Simulation summary

Calculations on the initial uptake of SiH3Cl with no inhibitor on pristine p(2×2) Si(100) with tilted dimers versus an amorphous Al₂O₃ surface with a coverage of 7.2 OH per nm² (precursor gas at 10 Pa) with transition-state theory on optB88-vdW//r2SCAN+rVV10 (no better than guessing on published processes) (remark: r2SCAN+rVV10 missed its lab check on sticking probabilities; first steps on ideal surfaces, not a film's selectivity; one patch of a glass that a learned potential made; the slab has a lower form; this approach missed its lab check on selectivity; uptake on Al2O3 may be too high) yield a log10 S at 400 °C (S being the uptake rate on bare Si divided by that on Al₂O₃) of 1.3, a log10 S at 500 °C (S being the uptake rate on bare Si divided by that on Al₂O₃) of 1.2 and a log10 S at 600 °C (S being the uptake rate on bare Si divided by that on Al₂O₃) of 0.4.